Calculated properties

TbScFe2Si4 (terbium scandium iron silicide) in P21/m, #11 was studied in DFT-r2SCAN, where its ΔEf equals -0.6 eV atom⁻¹.

Na17Li3H2(CH3)2(CN2)8 in P1, #1 was studied in r²SCAN+rVV10, where its ΔEf equals -0.5 eV atom⁻¹.

La2RuRhGe2 (lanthanum ruthenium rhodium germanide) in P-4m2, #115 was studied in DFT-r2SCAN, where its ΔEf equals -0.9 eV atom⁻¹.

Within DFT-r2SCAN, RhSnSb in F-43m is found to have a ΔEf of -0.3 eV atom⁻¹.

Within r²SCAN+rVV10, chalcopyrite CuBSe2 is found to have a ΔEf of -0.2 eV atom⁻¹.

Within DFT-r2SCAN, ZnBePN3 in Pna21, #33 is found to have a ΔEf of -0.8 eV atom⁻¹.

Within DFT-r2SCAN, Cs2Li2CuGaS4 in Ibam, #72 is found to have a ΔEf of -1.2 eV atom⁻¹.

Ti2GaAl4Ge (titanium gallium aluminum germanide) in C2/m, #12 was studied in DFT-r2SCAN, where its ΔEf equals -0.4 eV atom⁻¹.

Hf3Ta2Si6S in Pmmn, #59 was studied in DFT-r2SCAN, where its ΔEf equals -0.7 eV atom⁻¹.

HfTe6 (hafnium telluride) in Cmcm, #63 was studied in r²SCAN+D4, where its ΔEf equals -0.4 eV atom⁻¹.

K2BaHfW2O9 in P3m1 was studied in DFT-r2SCAN, where its ΔEf equals -2.7 eV atom⁻¹.

Within r²SCAN+rVV10, Ag6BiO8(CO3) in R3m, #160 is found to have a ΔEf of -0.4 eV atom⁻¹.

GaV3O8 (gallium vanadium oxide) in Cm, #8 was studied in r²SCAN+U+rVV10, where its ΔEf equals -2.3 eV atom⁻¹.

Within DFT-r2SCAN, ReNiSiP in P63mc, #186 is found to have a ΔEf of -0.3 eV atom⁻¹.

Within r²SCANh, Rb31BaLaTi7O32 in P1 is found to have a ΔEf of -2.2 eV atom⁻¹.

tetragonal terbium pyrogermanate was studied in DFT-r2SCAN, where its ΔEf equals -2.9 eV atom⁻¹.